r2SCAN+rVV10 gives the reaction SiH3(g) + Cl* → SiH3Cl(g) (abstraction by a radical) at a surface Si atom that is rebonded to a step on Cl-terminated Si(001)-(2×1) stepped surface whose SB step edges are rebonded (slab model with a 4.73 nm² lateral cell) a R(Si-Cl) in the transition-state geometry, new bond of 2.11 angstrom, a TS bond length of the Si–Cl bond that is cleaved of 2.67 angstrom and a minimum possible magnitude of the imaginary frequency at the saddle point of 111 cm^-1.
r2SCAN+rVV10 gives the reaction Si-H* + HfCl4 → Si-Cl* + HfHCl3 on 2×1 reconstruction of the Si₀.₅Ge₀.₅ (100) surface terminated with one hydrogen per dimerized atom (1.22 nm² of surface per supercell) (remark: one random arrangement of the alloy) a Si–Cl separation at the saddle point for the bond that forms of 2.22 angstrom, a Hf–H separation at the saddle point for the bond that forms of 1.88 angstrom, a dTS(Si–H) of the bond cleaved in the reaction of 2.01 angstrom, a dTS(Hf–Cl) of the bond cleaved in the reaction of 2.62 angstrom, a lower bound on the saddle-point imaginary frequency of 36 cm^-1 and a ΔZPE‡ relative to the separated reactants of -0.01 eV.
r2SCAN+rVV10 gives the etch step (*N)3Si(NH2) + HCl(g) → (*N)2SiCl(NH2) + *NH (HCl breaking the Si-N back bond) on amorphous Si3N4 with 4.3 NH2 and 4.3 NH per nm² (initial Si site coordination: 4 N at 1.73/1.73/1.79/1.79 Å, A_cell = 1.16 nm²) (remark: one patch of a glass that a learned potential made; one site of one small amorphous model; the saddle covers only a later part of the step; the surface is metastable, as it has a lower form) an interatomic Si-Cl distance in the activated complex (bond made by the reaction) of 2.25 angstrom, an interatomic N-H distance in the activated complex (bond made by the reaction) of 1.03 angstrom, a Cl-H separation at the saddle point (bond broken in the reaction) of 2.18 angstrom, a Si-N separation at the saddle point (bond broken in the reaction) of 2.29 angstrom and a lower bound on the imaginary frequency of the first-order saddle point of 56 cm^-1.
r2SCAN+rVV10 predicts that the etch step (*O)2Si(CH3)2 + HCl(g) → (*O)SiCl(CH3)2 + *OH (HCl breaking the Si-O back bond) on a-SiO₂ with a surface Si-CH₃ concentration of 4.1 × 10¹⁴ cm⁻² (cleavage of the 1.65 Å bond of the Si initially coordinated by O at 1.64 and 1.65 Å and C at 1.84 and 1.85 Å, cell area 1.45 nm²) (remark: one patch of a glass that a learned potential made; one site of one small amorphous model) has a Si-Cl distance at the transition state (a bond that the reaction forms) of 2.42 Å, a O-H distance at the transition state (a bond that the reaction forms) of 0.99 Å, a scissile Cl–H bond length in the transition structure of 2.01 angstrom and a scissile Si–O bond length in the transition structure of 2.01 angstrom.